First-principles data

ωB97X-D3(BJ) predicts that gaseous TiCl3(dmp)⁺ (doublet, cation of: trichloro(3-dimethylaminopropyl)titanium) (remark: the ion is at best metastable) has a minimum Cl-Ti-Cl angle of 103 °, a largest Cl–Ti–Cl bond angle of 118 °, a min ∠Cl-Ti-N of 97 ° and a largest angle subtended at Ti by Cl and N of 116 °.

RPBE ΔSCF on r2SCAN+rVV10 geometries predicts that a surface Ti atom (bonded to 5 N, and to C of the adsorbate; level with the adsorbate-free surface's top heavy atom) beside the adsorbed product of the step CoCp(CO)2 → Co(C5H5)(CO)* + CO* on bare TiN(100) (coverage 0.86 per nm²) (remark: its lab check passed, but had no case like this; its calibration, in a metal, may not carry over; the product may have lower forms) has a Ti 2p3/2 binding energy (referenced to the Fermi level, calibrated to one measured line) of 454.69 eV.

HSE06 predicts that vacant N site near the junction of Si₄O₅N₂ with the (001) surface of Si (at a depth of 1.7 Å in amorphous Si₄O₅N₂ from interface 1, 3-fold coordinated by Si) (remark: one site in one model; the carrier is trapped on other atoms nearby; its rebonding leaves an atom further out short of a bond; not converged with the cell's size; this method missed its lab check) has a (0/-1) charge transition level above the Si VBM of 0.84 eV, a distance of the (0/-1) trap level below E_C of Si of 0.28 eV, a 0/-1 trap level above the valence band edge of amorphous Si₄O₅N₂ of 3.28 eV and an E_C − E_t (0/-1, a-Si₄O₅N₂) of 2.72 eV.

r2SCAN+rVV10 on rev-vdW-DF2 geometries gives an ordered monolayer of the phosphonic acid C6H7O3P (R-PO(OH)2 → RPO3* + H2, R = phenyl) on clean silver (111) surface (grafting density 4.63 molecules/nm², 2 per simulation cell) (remark: this kind of calculation missed its lab check; such changes were mostly too negative) a WF shift vs. uncoated substrate of 0.45 eV.